Computed values

[HSE06] theta-Al2O3 [C2/m], F on O's site next to Ga on Al's site, charge 0, spin 1/2, on the Al site with 4 O at a mean 1.77 Å and the O site with 3 Al at a mean 1.83 Å, about Cs symmetry, nucleus: O with 3 Al at 1.77 to 1.88 Å, 3.46 Å from the atom with the most spin, mean of 2 alike (remark: this charge is never the stable one): Fermi contact hyperfine coupling a_iso of ¹⁷O = -10.5 MHz, axial component of the ¹⁷O hyperfine tensor, (A∥ − A_iso)/2 = -0.89 MHz, ¹⁷O quadrupole coupling constant = 3.34 MHz, nuclear quadrupole coupling asymmetry η = 0.22, Voronoi atomic spin population ρ = 0.009 electrons, s-projected spin magnetization within the atom's PAW sphere = 0.001 electrons
[HSE06] monoclinic HfO2 [P21/c, no. 14], Sn_Hf–C_O complex, charge -1, spin 1/2, on the O site with 4 Hf at a mean 2.20 Å, about C1 symmetry, nucleus: O with 3 Hf at 2.08 to 2.26 Å and 1 Sn at 2.34 Å, 2.71 Å from the atom with the most spin (remark: this charge is never the stable one): Fermi contact hyperfine coupling a_iso of ¹⁷O = -14.1 MHz, axial component of the ¹⁷O hyperfine tensor, (A∥ − A_iso)/2 = -4.09 MHz, ¹⁷O quadrupole coupling constant = -1.12 MHz, nuclear quadrupole coupling asymmetry η = 0.22, Voronoi atomic spin population ρ = 0.025 electrons, s-projected spin magnetization within the atom's PAW sphere = 0.002 electrons